Crystal & Method & Remark & Result \\
\hline
amorphous B70Al30 oxynitride with 32% N & r²SCAN with HSE06's shift & a learned potential made the glass & calculated Tauc gap 5.35 eV; refractive index at 633 nm 1.670 \\
amorphous silicon lanthanum oxide (La/(Si+La) = 0.4) & HSE06 hybrid DFT & a learned potential made the glass & calculated gap with tail states 5.88 eV \\
amorphous silicon boron oxide (Si$_{0.82}$B$_{0.18}$O$_{1.91}$) & r2SCAN meta-GGA & a learned potential made the glass & static dielectric constant 3.73 \\
amorphous Se-Ge-As (31 at.% Ge and 27 at.% As, balance Se) & a learned potential & - & density 4.497 g/cm³; number density 35.68 atoms/nm³; mean coordination 2.909 \\
amorphous Si75Zr17B8 oxide & r²SCAN+rVV10 & a learned potential made the glass & density 2.636 g/cm³; Young's modulus 62.9 GPa; mean coordination of the cations 4.15; mean bond length 1.694 Å; formation energy -3.02 eV/atom \\
amorphous ZrHfON (19.4 at.% Zr, 16.6 at.% Hf, 48 at.% O and 16 at.% N) & r2SCAN meta-GGA & a learned potential made the glass & static dielectric constant 24.8 \\
amorphous aluminum lanthanum silicon oxide (La/(Al+La+Si) = 0.26, Si/(Al+La+Si) = 0.24) & HSE06 hybrid DFT & a learned potential made the glass & calculated gap with tail states 5.47 eV \\
amorphous hafnium lanthanum aluminum tantalum oxide (La/(Hf+La+Al+Ta) = 0.31, Al/(Hf+La+Al+Ta) = 0.25, Ta/(Hf+La+Al+Ta) = 0.07) & r²SCAN with HSE06's shift & a learned potential made the glass & calculated Tauc gap 5.43 eV; refractive index at 633 nm 1.985 \\
amorphous Ge27Sb20S28Se25 & r²SCAN with HSE06's shift & a learned potential made the glass; this method failed a lab check: Tauc gap, between like materials & calculated Tauc gap 1.17 eV \\
amorphous Si80B20 oxynitride with 29% N & r²SCAN with HSE06's shift & a learned potential made the glass & calculated Tauc gap 4.96 eV; refractive index at 633 nm 1.614 \\
amorphous Zn39Ga33In28 oxide & r²SCAN with HSE06's shift & a learned potential made the glass & refractive index at 633 nm 2.005 \\
amorphous Ta62Ge24Nb7Ti7 oxide & r²SCAN with HSE06's shift & a learned potential made the glass & calculated Tauc gap 4.54 eV; refractive index at 633 nm 2.052 \\
amorphous silicon calcium phosphorus oxide (Ca/(Si+Ca+P) = 0.18, P/(Si+Ca+P) = 0.09) & r2SCAN meta-GGA & a learned potential made the glass & static dielectric constant 5.48 \\
amorphous aluminum yttrium zirconium oxide (Y/(Al+Y+Zr) = 0.33, Zr/(Al+Y+Zr) = 0.1) & r²SCAN with HSE06's shift & a learned potential made the glass & calculated Tauc gap 5.80 eV; refractive index at 633 nm 1.838 \\
amorphous LaSrON (26.1 at.% La, 20.5 at.% Sr, 41.2 at.% O and 12.3 at.% N) & r2SCAN meta-GGA & a learned potential made the glass & static dielectric constant 22.7 \\
amorphous Ge33Se56.3Te10.7 & a learned potential & - & density 4.250 g/cm³; number density 31.17 atoms/nm³; mean coordination 2.67 \\
amorphous lanthanum aluminum silicon titanium oxide (Al/(La+Al+Si+Ti) = 0.26, Si/(La+Al+Si+Ti) = 0.11, Ti/(La+Al+Si+Ti) = 0.09) & a learned potential & - & density 4.952 g/cm³; number density 67.41 atoms/nm³; mean coordination of the cations 5.833 \\
amorphous SiBON (24.3 at.% Si, 12.5 at.% B, 55 at.% O and 8.2 at.% N) & r2SCAN meta-GGA & a learned potential made the glass & static dielectric constant 4.04 \\
amorphous Co68Nb18Sc14 & r2SCAN meta-GGA & a learned potential made the glass & density 7.726 g/cm³; mean coordination 12.4; mean bond length 2.684 Å; formation energy 0.0104 eV/atom \\
amorphous tin gallium zinc oxide (Ga/(Sn+Ga+Zn) = 0.27, Zn/(Sn+Ga+Zn) = 0.1) & r²SCAN+rVV10 & a learned potential made the glass & density 6.202 g/cm³; Young's modulus 123 GPa; mean coordination of the cations 5.41; mean bond length 2.022 Å; formation energy -1.79 eV/atom \\
amorphous tantalum gallium lanthanum oxide (Ta$_{0.78}$Ga$_{0.13}$La$_{0.09}$O$_{2.28}$) & r²SCAN with HSE06's shift & a learned potential made the glass & calculated Tauc gap 4.81 eV; refractive index at 633 nm 2.065 \\
amorphous SiC$_{5.667}$ (2.625 g/cm3) & r²SCAN+rVV10 & a learned potential made the glass & Young's modulus 310 GPa; mean coordination 3.46; mean bond length 1.623 Å; formation energy 0.561 eV/atom; pressure 1.3 GPa \\
amorphous hafnium lanthanum oxide (La/(Hf+La) = 0.41) & r²SCAN with HSE06's shift & a learned potential made the glass & calculated Tauc gap 5.32 eV; refractive index at 633 nm 2.073 \\
amorphous Hf-doped TiO$_2$ (21 cation % Hf) & r²SCAN+rVV10 & a learned potential made the glass & density 5.220 g/cm³; Young's modulus 128 GPa; mean coordination of the cations 5.90; mean bond length 1.984 Å; formation energy -3.39 eV/atom \\